Simulation summary

compound  space group  method  formation energy per atom [eV per atom]
TmCuO$_2$  P3m1, No. 156  r2SCAN  -2.5